Computed values

Crystal	Case	Functional	Remark	Result
Ti diffusion along the fcc Cu Σ3[1$\bar{1}$0](112) STGB	-	RPBE	the same calculation in r2SCAN missed its lab check	ΔE$_{sub}$ of Ti relative to the most stable Ti state there 0.00 eV; relative energy of the substitutional Ti–vacancy pair on Cu sites, referenced to the most stable Ti state there 0.67 eV; energy of interstitial or interstitialcy Ti above the most favourable Ti configuration there 1.01 eV
Ti diffusion along the Σ5 (001) twist GB in fcc Rh	-	r²SCAN	this method missed its lab check	ΔE$_{sub}$ of Ti relative to the most stable Ti state there 0.00 eV; relative energy of the substitutional Ti–vacancy pair on Rh sites, referenced to the most stable Ti state there 1.24 eV
Ti diffusion along the coincidence interface of Cu(111) with two sheets of graphene	matched at 12:13 surface cells, rotated by 16.1°, graphene strained by -1.5% and -1.5%	rev-vdW-DF2	the same calculation in r2SCAN missed its lab check; an idealized interface	ΔE$_{sub}$ of Ti relative to the most stable Ti state there 0.00 eV; relative energy of the substitutional Ti–vacancy pair on Cu sites, referenced to the most stable Ti state there 0.69 eV; energy of interstitial or interstitialcy Ti above the most favourable Ti configuration there 0.70 eV